DFT results

| Compound | Space group | Method | Remark | Alloy formation energy referenced to the Fd-3m phases of germanium and silicon [meV atom⁻¹] |
|---|---|---|---|---|
| Si5Ge3 | #215 | DFT-LDA | doubtful: it includes the strain energy of another functional's geometry | 8.845 |